crystal  symmetry  case  functional  remark  result
wurtzite silicon carbide  -  -  r²SCAN  signs depend on the cell's orientation  electronic part of the linear electro-optic coefficient r33 -0.29 pm/V; electronic part of the linear electro-optic coefficient r51 0.47 pm/V; electronic part of the linear electro-optic coefficient r13 0.50 pm/V
Na₂BeB₂O₅  C2/c, No. 15  600 K  r²SCAN  -  median phonon MFP for thermal transport 2.1 nm; median heat-carrier speed 3.0 km s⁻¹; κ-weighted median phonon relaxation time 0.70 ps
Ag₂GaBS₄  I4̄, No. 82  -  r²SCAN  signs depend on the cell's orientation  piezoelectric constant d14 20.6 pC/N; piezoelectric constant d15 -1.9 pC/N; piezoelectric constant d31 -2.9 pC/N; piezoelectric constant d36 0.6 pC/N
ZnIn₂SeS₃  P2/m, No. 10  hole-type charge carriers  r2SCAN + SOC  -  300 K Seebeck coefficient when doped to 1e+18 carriers per cubic centimeter 501 μV K⁻¹; 300 K Seebeck coefficient when doped to 1e+19 carriers per cubic centimeter 305 μV K⁻¹; 300 K Seebeck coefficient when doped to 1e+20 carriers per cubic centimeter 133 μV K⁻¹; 300 K Seebeck coefficient when doped to 1e+21 carriers per cubic centimeter 60 μV K⁻¹
indium monotelluride  R3̄m, No. 166  -  HSE06 + SOC  -  electrical conductivity per relaxation time σ/τ of the undoped material at 600 K 0.0016 ×10¹⁸ per Ω m s; electrical conductivity per relaxation time σ/τ of the undoped material at 900 K 0.042 ×10¹⁸ per Ω m s
C8H10CoN4O6S2  P-1  -  r2SCAN+rVV10 and HSE06  -  wavenumber of the highest-lying longitudinal polar phonon 3522 cm-1
MnRh₄  I4/m, No. 87  -  GGA-PBEsol  -  electrical resistivity at 300 K 24.0 μΩ·cm
DyBi₂O₄Br  P4/mmm, No. 123  600 K  r²SCAN  -  frequency at which the normalised accumulated lattice thermal conductivity reaches 50% 57 cm-1; frequency at which the normalised accumulated lattice thermal conductivity reaches 90% 313 cm-1
Sc₂Ge₃  Immm, No. 71  -  r²SCAN  -  pressure shift rate of the highest-frequency vibrational mode 5.3 cm-1/GPa; −d ln ω_max/d ln V 1.66; lowest Grüneisen parameter among modes from 50 cm-1 upward 0.2; bulk modulus 87 GPa
Ce₂MnN₃  Immm, No. 71  -  r²SCAN  without LO-TO splitting  top zone-centre optical mode 679 cm-1
TaZn₂  P6₃/mmc, No. 194  Ta 4f photoelectron line, reference: tantalum, in space group 229  r²SCAN  -  E_B referred to the Fermi level 22.19 eV; XPS binding energy shift 0.59 eV; initial-state component of the XPS chemical shift 0.60 eV; screening correction to the initial-state core-level shift -0.01 eV
In2SiO5  Pnnm  at 300 K  r²SCAN  -  intragranular κ_lat along the a axis (grain size 100 nm) 2.9 W/(m K); intragrain lattice thermal conductivity along b for a grain size of 100 nm 4.2 W/(m K); lattice thermal conductivity κ_L of an individual 100 nm crystallite along the c axis 4.3 W/(m K)